DFT results

With r2SCAN meta-GGA, we obtain for KBa₂IO₆ in Fm3̄m an E_f of -1.92 eV per atom.